DFT results

We ran Stillinger-Weber (force field) on Cd5Hg2Te7 [R3m] and found that its atomic volume is 33.9 Å3/atom.
We ran rVV10 on C4H6 [C2/m] (-0.75% biaxial strain in the (001) plane) and found that its atomic volume is 8.8 Å3/atom.
We ran GFN1-xTB (tight binding) on IrTi8 [I4/mmm] (at 12 GPa) and found that its atomic volume is 15.8 Å3/atom.
We ran HSE06 hybrid DFT on Mn3Se4 [Fd-3m] and found that its atomic volume is 22.9 Å3/atom.